[DFT-r2SCAN] (130) post-perovskite PtCaO3 surface, top layer CaO, then 2 O: energy separation of unfilled surface states below the conduction-band bottom = 1.12 eV, mean in-plane tensile surface stress = 2.0 N/m
[r²SCAN+rVV10] Cs2SiAs2 (Ibam), (130) surface, ending in Cs over As and CsAs: energy separation of unfilled surface states below the conduction-band bottom = 0.30 eV, mean in-plane tensile surface stress = 0.2 N/m
[r²SCAN+rVV10] (001) beta-TeO2 surface, top layer half a layer of Te, then half a layer of O, half a layer of O, half a layer of Te and Te: energy separation of unfilled surface states below the conduction-band bottom = 0.40 eV, mean in-plane tensile surface stress = 0.0 N/m
[DFT-r2SCAN] (110) chalcopyrite BeSiP2 surface, top layer BeSiP2, then BeSiP2: energy separation of unfilled surface states below the conduction-band bottom = 0.62 eV, mean in-plane tensile surface stress = 0.7 N/m
[DFT-r2SCAN] RbNaO (P4/nmm), (101) surface, ending in Rb over Na: energy separation of unfilled surface states below the conduction-band bottom = 1.60 eV, mean in-plane tensile surface stress = 1.3 N/m
[DFT-r2SCAN] (101) Li2O surface (Pnma), top layer Li2O, then Li (remark: The electron affinity lies outside the usual range, so it may be wrong): energy separation of unfilled surface states below the conduction-band bottom = 4.63 eV, mean in-plane tensile surface stress = -0.8 N/m
[r²SCAN+U] (001) FeNa2KO3 surface (Pnma), top layer 2 Na, then O: energy separation of unfilled surface states below the conduction-band bottom = 1.91 eV, mean in-plane tensile surface stress = -0.7 N/m
[r²SCAN+U] (110) Mn5O8 surface (C2/m), top layer O, then O and Mn: energy separation of unfilled surface states below the conduction-band bottom = 0.35 eV, mean in-plane tensile surface stress = 1.7 N/m
[DFT-r2SCAN] (0001) ScYO3 surface (R-3), top layer Y, then 3 O: energy separation of unfilled surface states below the conduction-band bottom = 1.84 eV, mean in-plane tensile surface stress = 0.1 N/m
[r²SCAN+U] (010) NiFeO5P surface (Pnma), top layer half a layer of Ni, then O: energy separation of unfilled surface states below the conduction-band bottom = 0.20 eV, mean in-plane tensile surface stress = 1.3 N/m
[DFT-r2SCAN] (001) CuAu-ordered AlGaAs2 surface, top layer half a layer of Ga, then As: energy separation of unfilled surface states below the conduction-band bottom = 0.42 eV, mean in-plane tensile surface stress = 0.0 N/m
[DFT-r2SCAN] (10-17) ZnMgO2 surface (R-3m), top layer half a layer of Zn, then O: energy separation of unfilled surface states below the conduction-band bottom = 0.82 eV, mean in-plane tensile surface stress = 1.4 N/m
[r²SCAN+U] SmTiO3 (Pnma), (001) surface, ending in 2 O over O (remark: 4f levels left out): energy separation of unfilled surface states below the conduction-band bottom = 0.16 eV, mean in-plane tensile surface stress = 2.1 N/m
[DFT-r2SCAN] (001) Ca4CN4 surface (Pnma), top layer Ca, then N: energy separation of unfilled surface states below the conduction-band bottom = 1.98 eV, mean in-plane tensile surface stress = 0.0 N/m
[r²SCAN+rVV10] (110) Al2TeSe2 surface (I4_1md), top layer half a layer of Se, then Al: energy separation of unfilled surface states below the conduction-band bottom = 0.17 eV, mean in-plane tensile surface stress = -0.1 N/m
[DFT-r2SCAN] (100) Cu3Sr2O5 surface (Cmmm), top layer Cu3Sr2O5, then Cu3Sr2O5: energy separation of unfilled surface states below the conduction-band bottom = 0.13 eV, mean in-plane tensile surface stress = 2.3 N/m